Computed values

[HISS] substitutional N at the O site in amorphous InGaZnO4, on O site, pre-defect bond distances 2.02 Å to Ga and 2.11/2.16/2.29 Å to In (remark: a learned potential made the glass; not checked against measurements, and a related check on crystals missed; a single hole may be bound too weakly; one site in one model; includes a lasting rearrangement of the glass): effective two-electron correlation energy (U_eff) = -0.21 eV
[TASK] Si dangling bond with two Si and one O back bonds near the Si(001)/Al2O3 interface, depth 0.6 Å in the Si, upper (001) face against Al2O3, interface 1 (remark: one site in one model; the same calculation in HSE06 failed its lab check): U_eff (q = 0) = 0.03 eV
[r²SCAN] undercoordinated Ge atom (three bonds to Si, one dangling bond) near the boundary between SiO2 and the (001) surface of relaxed Si0.75Ge0.25, distance from interface 2 into the Si0.75Ge0.25: 0.6 Å (remark: one site in one model; the same calculation in HSE06 failed its lab check on Si and SiC): U_eff (q = 0) = 0.67 eV
[r²SCAN] N on O's site in amorphous In-Ga-Zn oxide (In:Ga:Zn = 5:1:6), at an O site originally bonded to Ga at 1.84 Å, In at 2.06 Å, In at 2.16 Å (remark: a learned potential made the glass; not checked against measurements, and a related check on crystals missed; a single hole may be bound too weakly; one site in one model): effective two-electron correlation energy (U_eff) = 0.64 eV
[r²SCAN] missing O atom near the interface of amorphous SiO2 with amorphous InGaZnO4, atomistic model 2, site in the amorphous InGaZnO4 film, 3.4 Å off interface 2, bonds to 1 gallium, 1 indium and 1 zinc (remark: one site in one model; includes a wider rearrangement of the stack; a lower structure may be missing; the same calculation in HSE06 missed its lab check): U_eff (q = +1) = -0.25 eV
[r²SCAN] peroxide state of self-trapped holes (charge +2) in amorphous In-Zn oxide with cation ratio In:Zn = 1:5, location: within a few Å of O (VBM site), original bonds: Zn 1.88 Å, Zn 2.01 Å, Zn 2.06 Å, Zn 2.09 Å (remark: a learned potential made the glass; not checked against measurements, and a related check on crystals missed; a single hole may be bound too weakly; one site in one model; the holes would rather be in the valence band): effective two-electron correlation energy (U_eff) = 0.03 eV
[HISS] near-interfacial H_i defect in the SiO2-on-4H-SiC(1-100) structure, distance to interface 1 = 1.8 Å, in a-SiO2, CN(O) = 1 at q = +1, CN(O) = 1 at q = -1 (remark: one site in one model; the H stays a proton, with its electrons on the stack's own atoms; the same calculation in HSE06 missed its lab check): U_eff (q = 0) = 0.23 eV
[HISS] an O vacancy near the interface of SiO2 on Si(001), 0.2 Å into the Si from interface 2, at a site bonded to 2 Si (remark: one site in one model; the same calculation in HSE06 missed its lab check): U_eff (q = +1) = -0.84 eV
[HSE06 (relaxed in HSE06)] N_O defect in a-In-Ga-Zn-O with a cation ratio of In:Ga:Zn = 10:1:1, O site, d(O–In) = 2.15, 2.15, 2.21, 2.21 Å in the pristine structure (remark: a learned potential made the glass; not checked against measurements, and a related check on crystals missed; one site in one model): effective two-electron correlation energy (U_eff) = -0.11 eV
[HSE] intact O2 molecule in the interstitial space of amorphous In–Ga–Zn oxide (In/Ga/Zn = 4/1/1), at the edge of a void, settling at charge 0 as a triplet O2 molecule attached by a 2.33 Å O–Zn bond, the remaining O having zero metal coordination (remark: a learned potential made the glass; not checked against measurements, and a related check on crystals missed; one site in one model): effective two-electron correlation energy (U_eff) = -0.14 eV
[HSE] H_i near the pseudomorphic Si0.5Ge0.5/Si(001) interface, 8.1 Å inside Si0.5Ge0.5 from interface 1, neighbours 1 Ge + 1 Si (charge +1) and 1 Si (charge -1) (remark: one site in one model; this method missed its lab check): U_eff (q = 0) = -0.60 eV
[HSE] O vacancy near the amorphous Al2O3/amorphous InGa3Zn2O8 interface, site in the amorphous Al2O3 film, 0.4 Å off interface 2, bonds to 2 aluminum, 1 gallium and 1 indium (remark: one site in one model; a nearby site is lower; a lower state of another sort isn't counted; includes a wider rearrangement of the stack; not converged with the cell's size; a lower structure may be missing; this method missed its lab check): U_eff (q = +1) = -1.78 eV
[r²SCAN] N dangling bond (backed by two Si) near the interface of SiO2 on Si3N4 (model 2), 1.2 Å into the a-Si3N4 from interface 2 (remark: one site in one model; the same calculation in HSE06 missed its lab check): U_eff (q = 0) = 1.64 eV
[HSE] self-trapped holes (a peroxide at charge +2) in amorphous In-Ga-Zn oxide (In:Ga:Zn = 3:2:1), on atoms within a few Å of an O site at the top of the valence band, originally bonded to Ga at 1.96 Å, Zn at 1.97 Å, Zn at 2.04 Å, In at 2.32 Å (remark: a learned potential made the glass; not checked against measurements, and a related check on crystals missed; a single hole may be bound too weakly; one site in one model): effective two-electron correlation energy (U_eff) = -0.50 eV
[HSE06 (relaxed in HSE06)] self-trapped holes (a peroxide at charge +2) in amorphous In-Zn oxide (In:Zn = 1:1), on atoms within a few Å of an O site at the top of the valence band, originally bonded to Zn at 1.97 Å, Zn at 2.05 Å, In at 2.15 Å, In at 2.19 Å (remark: a learned potential made the glass; not checked against measurements, and a related check on crystals missed; one site in one model; includes a lasting rearrangement of the glass; a lower form of another sort isn't counted): effective two-electron correlation energy (U_eff) = -1.03 eV
[HSE06 (relaxed in HSE06)] intact O2 molecule in the interstitial space of amorphous In–Ga–Zn oxide (In/Ga/Zn = 2/3/1), at the edge of a void, settling at charge 0 as a triplet O2 molecule attached by a 2.53 Å O–In bond, the remaining O having zero metal coordination (remark: a learned potential made the glass; not checked against measurements, and a related check on crystals missed; one site in one model): effective two-electron correlation energy (U_eff) = 0.30 eV